Formula  Space group  Theory  Result
Ti2P  I4/mmm  DFT-r2SCAN  electrons per atom (filled shells, Ti 3d) 3.1; band centre from the Fermi level (filled shells, Ti 3d) -1.86 eV; electrons per atom (filled shells, P 3p) 3.9; band centre from the Fermi level (filled shells, P 3p) -4.38 eV
BaAl2TiO6  #15  DFT-r2SCAN  electrons per atom (filled shells, O 2p) 5.1; band centre from the valence band top (filled shells, O 2p) -2.06 eV
Sr8Co3N8  #12  DFT-r2SCAN  electrons per atom (filled shells, Co 3d) 7.2; band centre from the valence band top (filled shells, Co 3d) -3.45 eV; electrons per atom (filled shells, N 2p) 4.6; band centre from the valence band top (filled shells, N 2p) -2.53 eV
NbPd6Au2  P42/mnm  DFT-r2SCAN  electrons per atom (filled shells, Nb 4d) 3.9; band centre from the Fermi level (filled shells, Nb 4d) -3.47 eV; electrons per atom (filled shells, Pd 4d) 9.3; band centre from the Fermi level (filled shells, Pd 4d) -2.76 eV; electrons per atom (filled shells, Au 5d) 9.6; band centre from the Fermi level (filled shells, Au 5d) -4.77 eV
D019 Ti3In  -  DFT-r2SCAN  electrons per atom (filled shells, Ti 3d) 2.9; band centre from the Fermi level (filled shells, Ti 3d) -1.05 eV; electrons per atom (filled shells, In 5s) 1.2; band centre from the Fermi level (filled shells, In 5s) -6.18 eV; electrons per atom (filled shells, In 5p) 2.7; band centre from the Fermi level (filled shells, In 5p) -2.35 eV
C4H6ClN3O4  #14  r2SCAN+rVV10  electrons per atom (filled shells, C 2p) 2.6; band centre from the valence band top (filled shells, C 2p) -5.42 eV; electrons per atom (filled shells, H 1s) 0.6; band centre from the valence band top (filled shells, H 1s) -6.79 eV; electrons per atom (filled shells, O 2p) 4.7; band centre from the valence band top (filled shells, O 2p) -3.12 eV
Cs3As2Br9  P-3m1  r2SCAN+rVV10  electrons per atom (filled shells, Cs 5p) 6.0; band centre from the valence band top (filled shells, Cs 5p) -7.06 eV; electrons per atom (filled shells, As 4s) 1.9; band centre from the valence band top (filled shells, As 4s) -9.74 eV; electrons per atom (filled shells, As 4p) 2.4; electrons per atom (filled shells, Br 4p) 5.4
K4Pa3USe8  R-3m  r2SCAN+rVV10  electrons per atom (filled shells, U 5f) 3.1; band centre from the Fermi level (filled shells, U 5f) -0.88 eV; electrons per atom (filled shells, Se 4p) 4.6; band centre from the Fermi level (filled shells, Se 4p) -3.80 eV